First-principles data

With DFT-r2SCAN, we obtain for Ni_Ti in L12 titanium trialuminide (Pm-3m) (with 25% nickel) a density of states within about 0.4 eV of the Fermi energy of 0.386 states/eV per atom.